* Ba4 Bi2 Ca1 N2 Sr1 [Cmmm, orthorhombic]: B1WC (remark: doubtful: it includes the strain energy of another functional's geometry) energy of mixing from Ba2SrNBi and Ba2CaNBi in the P4/mmm structure -1.448 meV/atom